DFT results

Within Stillinger-Weber (force field), Cd₅SSeTe₃ (space group R3m) (-0.8% uniaxial strain parallel to [0001]) (remark: without LO-TO splitting) is found to have a highest Γ-point phonon frequency of 338 cm⁻¹.
RbAuS (space group Cmcm) was studied in PET-OMAD-S (machine-learned potential) (remark: without LO-TO splitting), where its highest Γ-point phonon frequency equals 327 cm⁻¹.
Within EAM (force field), AgCo₂Zr₂ (space group Immm) (remark: doubtful: it relaxed to a cell whose proportions differ from the given one's by over 8%; without LO-TO splitting) is found to have a highest Γ-point phonon frequency of 301 cm⁻¹.
V2MoO8 (space group Cmm2) was studied in PBEsol (remark: without LO-TO splitting), where its highest Γ-point phonon frequency equals 970 cm⁻¹.
ordered Cd₀.₆Hg₀.₄S (space group R3m) (-3% strain along [0001], no Poisson relaxation) was studied in Stillinger-Weber (force field) (remark: without LO-TO splitting), where its highest Γ-point phonon frequency equals 388 cm⁻¹.
Within PBEsol, AsGaIn₃P₃ (space group Cm) (+1.2% isotropic strain within the (001) plane) (remark: without LO-TO splitting) is found to have a highest Γ-point phonon frequency of 338 cm⁻¹.
AuIn₂SbTe₂ (space group I4̄m2) was studied in rev-vdW-DF2 (remark: without LO-TO splitting), where its highest Γ-point phonon frequency equals 169 cm⁻¹.
InY₂ (space group P6₃/mmc) was studied in PBEsol (remark: without LO-TO splitting), where its highest Γ-point phonon frequency equals 168 cm⁻¹.
NScZr₂ (space group Cmmm) was studied in PET-MAD-S 1.6 (machine-learned potential) (remark: without LO-TO splitting), where its highest Γ-point phonon frequency equals 570 cm⁻¹.
CsIn₂O₂Rb (space group Cm) was studied in MACE-MPA-0 (machine-learned potential) (remark: without LO-TO splitting), where its highest Γ-point phonon frequency equals 315 cm⁻¹.
Within HSE06, Li₂Mg₂P₄Sr₃ (space group P3̄m1) (remark: without LO-TO splitting) is found to have a highest Γ-point phonon frequency of 422 cm⁻¹.
Within PET-MAD-S 1.6 (machine-learned potential), LaGaSi2 (space group P-3m1) (remark: without LO-TO splitting) is found to have a highest Γ-point phonon frequency of 342 cm⁻¹.